Computed values

r2SCAN meta-GGA run on Au₄NBr in I4̄m2, on the lattice of Au4NCl finished: mean distance to the nearest neighbour = 2.207 Å, mean distance from the Br site to its 4 nearest neighbours = 2.770 Å
DFT (PBE) run on V2C in P-3m1, on the lattice of Nb2C finished: mean distance to the nearest neighbour = 2.072 Å, mean distance from the V site to its 3 nearest neighbours = 2.072 Å
PBE+D3(BJ) run on MoVSSe3 in P3m1, +2% biaxial strain in the (0001) plane, other dimensions held finished: mean distance to the nearest neighbour = 2.474 Å, shortest distance from V to its first shell of neighbours = 2.363 Å, longest distance from V to its first shell of neighbours = 2.514 Å
DFT-LDA run on Cd₂ZnSTe₂ in Imm2, +2% biaxial strain in the (001) plane, other dimensions held finished: mean distance to the nearest neighbour = 2.596 Å, shortest distance from Cd to its first shell of neighbours = 2.565 Å, longest distance from Cd to its first shell of neighbours = 2.768 Å
DFT (PBEsol) run on SnSiCS, nanosheet finished: mean distance to the nearest neighbour = 2.007 Å, height between the outermost atoms = 3.901 Å, lattice constant a = 3.469 Å, mean distance from the Sn site to its 3 nearest neighbours = 2.247 Å
DFT (PBE) run on CdHgZn₂S₄ in P3m1, on the lattice of MgHgZn2S4 finished: mean distance to the nearest neighbour = 2.407 Å, mean distance from the Cd site to its 4 nearest neighbours = 2.504 Å
DFT (PBE) run on MnFeCo₆ in P4/mmm, on the lattice of MnFePt6 finished: mean distance to the nearest neighbour = 2.686 Å, mean distance from the Co site to its 12 nearest neighbours = 2.772 Å
DFT (PBE) run on wurtzite magnesium telluride, +2% biaxial strain in the (0001) plane, other dimensions held finished: mean distance to the nearest neighbour = 2.849 Å, shortest distance from Mg to its first shell of neighbours = 2.849 Å, longest distance from Mg to its first shell of neighbours = 2.858 Å
DFT (PBE) run on GaTaC₂ in R3m, on the lattice of GaVC2 finished: mean distance to the nearest neighbour = 1.977 Å, mean distance from the Ta site to its 4 nearest neighbours = 2.005 Å
DFT (PBE) run on high tridymite (silicon(IV) oxide), +0.75% shear strain between [0001] and [1-100] finished: mean distance to the nearest neighbour = 1.616 Å, shortest distance from Si to its first shell of neighbours = 1.615 Å, longest distance from Si to its first shell of neighbours = 1.617 Å
PBE+D3(BJ) run on YLuCl₆ in C2, +1% uniaxial strain along [100], other dimensions held finished: mean distance to the nearest neighbour = 2.603 Å, shortest distance from Cl to its first shell of neighbours = 2.596 Å, longest distance from Cl to its first shell of neighbours = 2.650 Å
DFT (PBE) run on CdSiN₂ in R3m, on the lattice of ZnSiN2 finished: mean distance to the nearest neighbour = 1.771 Å, mean distance from the Cd site to its 4 nearest neighbours = 2.071 Å
DFT (PBE) run on AgHgI₂, nanosheet finished: mean distance to the nearest neighbour = 2.863 Å, height between the outermost atoms = 3.794 Å, lattice constant a = 4.462 Å, lattice constant b = 9.782 Å, mean distance from the Hg site to its 8 nearest neighbours = 3.560 Å
DFT (PBEsol) run on CdZnSe₂ in R3m, on the lattice of MgZnSe2 finished: mean distance to the nearest neighbour = 2.459 Å, mean distance from the Cd site to its 4 nearest neighbours = 2.573 Å
DFT (PBE) run on paraelectric lithium metaniobate, +1% biaxial strain in the (0001) plane, other dimensions held finished: mean distance to the nearest neighbour = 2.007 Å, shortest distance from Li to its first shell of neighbours = 2.029 Å, longest distance from Li to its first shell of neighbours = 2.029 Å
DFT (PBE) run on Cd4S3Se in P-43m, +2% uniaxial strain along [110], other dimensions held finished: mean distance to the nearest neighbour = 2.602 Å, shortest distance from Cd to its first shell of neighbours = 2.591 Å, longest distance from Cd to its first shell of neighbours = 2.681 Å
DFT (PBE) run on SnSiGe₂ in R3m, +2.4% biaxial strain in the (0001) plane, other dimensions held finished: mean distance to the nearest neighbour = 2.521 Å, shortest distance from Si to its first shell of neighbours = 2.431 Å, longest distance from Si to its first shell of neighbours = 2.572 Å
DFT (PBE) run on zinc-blende InAs in F-43m, +1.5% uniaxial strain along [111], other dimensions held finished: mean distance to the nearest neighbour = 2.690 Å, shortest distance from As to its first shell of neighbours = 2.690 Å, longest distance from As to its first shell of neighbours = 2.704 Å
DFT (PBEsol) run on In₂GaAlAs₄ in Pmm2, -2.4% biaxial strain in the (100) plane, other dimensions held finished: mean distance to the nearest neighbour = 2.470 Å, shortest distance from In to its first shell of neighbours = 2.565 Å, longest distance from In to its first shell of neighbours = 2.575 Å
DFT (PBEsol) run on ScZrH4 in R-3m, on the lattice of ScTiH4 finished: mean distance to the nearest neighbour = 1.955 Å, mean distance from the Zr site to its 8 nearest neighbours = 1.975 Å
DFT (PBEsol) run on Mn₂AuZn in P4/mmm, +3.38% shear strain between [001] and [110] finished: mean distance to the nearest neighbour = 2.609 Å, shortest distance from Zn to its first shell of neighbours = 2.595 Å, longest distance from Zn to its first shell of neighbours = 3.188 Å
DFT (PBEsol) run on Y₂TaNbO₈ in C2, +2.4% uniaxial strain along [100], other dimensions held finished: mean distance to the nearest neighbour = 1.966 Å, shortest distance from Nb to its first shell of neighbours = 1.856 Å, longest distance from Nb to its first shell of neighbours = 1.930 Å
r2SCAN meta-GGA run on indium orthophosphate in P3₁21, +4.5% shear strain between [1-100] and [11-20] finished: mean distance to the nearest neighbour = 1.619 Å, shortest distance from In to its first shell of neighbours = 2.029 Å, longest distance from In to its first shell of neighbours = 2.065 Å
r2SCAN meta-GGA run on GeC₅ in P3m1, on the lattice of SiC5 finished: mean distance to the nearest neighbour = 1.566 Å, mean distance from the Ge site to its 4 nearest neighbours = 1.823 Å
DFT (PBE) run on PbSiC2 in P3m1, -3% biaxial strain in the (0001) plane, other dimensions held finished: mean distance to the nearest neighbour = 1.956 Å, shortest distance from Pb to its first shell of neighbours = 2.163 Å, longest distance from Pb to its first shell of neighbours = 2.297 Å
DFT (PBEsol) run on Cd₃S₂Se in Cm, -2.25% biaxial strain in the (100) plane, other dimensions held finished: mean distance to the nearest neighbour = 2.506 Å, shortest distance from Cd to its first shell of neighbours = 2.486 Å, longest distance from Cd to its first shell of neighbours = 2.596 Å
DFT (PBEsol) run on KYHf2O6 in I-42m (remark: doubtful) finished: mean distance to the nearest neighbour = 2.166 Å, lattice constant c = 8.316 Å, mean distance from the Hf site to its 6 nearest neighbours = 2.078 Å
DFT (PBEsol) run on PtPb in P63/mmc, +1% biaxial strain in the (10-10) plane, other dimensions held finished: mean distance to the nearest neighbour = 2.803 Å, shortest distance from Pt to its first shell of neighbours = 2.760 Å, longest distance from Pt to its first shell of neighbours = 2.849 Å
DFT (PBE) run on FeMoPBi in Pm, on the lattice of FeMoPSb finished: mean distance to the nearest neighbour = 2.371 Å, mean distance from the Bi site to its first shell of neighbours = 2.798 Å
r2SCAN meta-GGA run on Mo2N in I41/amd, +2% biaxial strain in the (001) plane, other dimensions held finished: mean distance to the nearest neighbour = 2.096 Å, shortest distance from N to its first shell of neighbours = 2.096 Å, longest distance from N to its first shell of neighbours = 2.177 Å
DFT (PBEsol) run on hafnium zirconate in P4̄m2, +1.5% biaxial strain in the (001) plane, other dimensions held finished: mean distance to the nearest neighbour = 2.079 Å, shortest distance from Hf to its first shell of neighbours = 2.074 Å, longest distance from Hf to its first shell of neighbours = 2.074 Å
r2SCAN meta-GGA run on Hf₃Ti₂Ga₃ in P6₃/mcm, +2.4% biaxial strain in the (0001) plane, other dimensions held finished: mean distance to the nearest neighbour = 2.764 Å, shortest distance from Ti to its first shell of neighbours = 2.721 Å, longest distance from Ti to its first shell of neighbours = 2.806 Å